First-principles data

MgNiN (P4₂/mmc, tetragonal)
functional: DFT (r2SCAN)
maximum atomic magnetic moment μ_max: 0.77 μB
saturation magnetization: 0.32 T
magnitude of the spin polarization at the Fermi level: 83 %
E(lowest non-FM order) − E(FM): 26 meV per magnetic atom

NbRu (P4/mmm)
functional: DFT (r2SCAN)
maximum atomic magnetic moment μ_max: 0.37 μB
saturation magnetization: 0.15 T
magnitude of the spin polarization at the Fermi level: 34 %
E(lowest non-FM order) − E(FM): 6 meV per magnetic atom

Tl8RuP7O16F16 (Amm2)
functional: r2SCAN+rVV10
maximum atomic magnetic moment μ_max: 1.25 μB
saturation magnetization: 0.04 T

Na₂Zr₆C₅ (P-3m1, trigonal)
functional: r2SCAN+rVV10
remark: the magnetic order is undecided
maximum atomic magnetic moment μ_max: 0.21 μB
saturation magnetization: 0.08 T
magnitude of the spin polarization at the Fermi level: 0.00 %

LaY₂Co (Pnma, orthorhombic)
functional: DFT (r2SCAN)
maximum atomic magnetic moment μ_max: 0.03 μB
saturation magnetization: 0.02 T
magnitude of the spin polarization at the Fermi level: 46 %

V₃O₂Te₄ (C2/m, monoclinic)
functional: r2SCAN+rVV10
remark: the magnetic order is undecided
maximum atomic magnetic moment μ_max: 2.21 μB
saturation magnetization: 0.29 T
magnitude of the spin polarization at the Fermi level: 76 %
E(lowest non-FM order) − E(FM): 3 meV per magnetic atom

Sr2RuO4 (Pbam)
functional: DFT (r2SCAN)
maximum atomic magnetic moment μ_max: 1.14 μB
saturation magnetization: 0.00 T
E(lowest non-FM order) − E(FM): -33 meV per magnetic atom

Ni₁₆CoSi₇O₃₂ (P1, triclinic)
functional: r2SCAN+U
maximum atomic magnetic moment μ_max: 1.81 μB
saturation magnetization: 0.14 T
E(lowest non-FM order) − E(FM): -13 meV per magnetic atom

Fe2O(NO3)4 (C2)
functional: r2SCAN+U+rVV10
maximum atomic magnetic moment μ_max: 3.68 μB
saturation magnetization: 0.00 T
E(lowest non-FM order) − E(FM): -21 meV per magnetic atom

Na₂₄AuV₇Cl₄₈ (C2/m, monoclinic)
functional: hybrid DFT (HSE06)
maximum atomic magnetic moment μ_max: 1.75 μB
saturation magnetization: 0.01 T
E(lowest non-FM order) − E(FM): -3 meV per magnetic atom

Sc₂VN₃ (I4/mmm, tetragonal)
functional: DFT (r2SCAN)
maximum atomic magnetic moment μ_max: 1.33 μB
saturation magnetization: 0.00 T
magnitude of the spin polarization at the Fermi level: 0.00 %
E(lowest non-FM order) − E(FM): -121.8 meV per magnetic atom

Ti₃W₇N₁₂ (P-31m, trigonal)
functional: DFT (r2SCAN)
remark: the magnetic order is undecided
maximum atomic magnetic moment μ_max: 0.56 μB
saturation magnetization: 0.04 T
magnitude of the spin polarization at the Fermi level: 23 %